Simulation summary

Formula, Symmetry, Method, Result
Sn2Se3S, Pm, r2SCAN+rVV10, avg. on-site spring constant k of Sn 156 N/m; avg. on-site spring constant k of Se 110 N/m; avg. on-site spring constant k of S 107 N/m
InSnTe3 (indium tin telluride), "C2/m, monoclinic", r2SCAN+rVV10, avg. on-site spring constant k of In 74 N/m; avg. on-site spring constant k of Sn 75 N/m; avg. on-site spring constant k of Te 66 N/m
Ca-Zn compound CaZn5, "P6/mmm, hexagonal", DFT (r2SCAN), avg. on-site spring constant k of Ca 70 N/m; avg. on-site spring constant k of Zn 78 N/m
ZnAsF5, C2/c, DFT (r2SCAN), avg. on-site spring constant k of Zn 179 N/m; avg. on-site spring constant k of As 355 N/m; avg. on-site spring constant k of F 120 N/m
Pt5AgSi (platinum silver silicide), "P4/mmm, tetragonal", DFT (r2SCAN), avg. on-site spring constant k of Pt 151 N/m; avg. on-site spring constant k of Ag 145 N/m; avg. on-site spring constant k of Si 181 N/m
Ga2S3 (gallium sulfide), "Cmc2_1, orthorhombic", r2SCAN+rVV10, avg. on-site spring constant k of Ga 153 N/m; avg. on-site spring constant k of S 147 N/m
CsSbF6, "R-3, rhombohedral", DFT (r2SCAN), avg. on-site spring constant k of Cs 30 N/m; avg. on-site spring constant k of Sb 825 N/m; avg. on-site spring constant k of F 155 N/m
Zr3Pd4Bi4, I-42m, DFT (r2SCAN), avg. on-site spring constant k of Zr 147 N/m; avg. on-site spring constant k of Pd 135 N/m; avg. on-site spring constant k of Bi 137 N/m
Sc2WO6, P42/mnm, DFT (r2SCAN), avg. on-site spring constant k of Sc 230 N/m; avg. on-site spring constant k of W 574 N/m; avg. on-site spring constant k of O 221 N/m
KLaO2 (potassium lanthanum oxide), "R-3m, rhombohedral", DFT (r2SCAN), avg. on-site spring constant k of K 41 N/m; avg. on-site spring constant k of La 193 N/m; avg. on-site spring constant k of O 91 N/m
Sc3AsSe2, Immm, DFT (r2SCAN), avg. on-site spring constant k of Sc 92 N/m; avg. on-site spring constant k of As 164 N/m; avg. on-site spring constant k of Se 119 N/m
Gd2GeB2O8, Pbcn, DFT (r2SCAN), avg. on-site spring constant k of Gd 217 N/m; avg. on-site spring constant k of Ge 609 N/m; avg. on-site spring constant k of B 476 N/m; avg. on-site spring constant k of O 307 N/m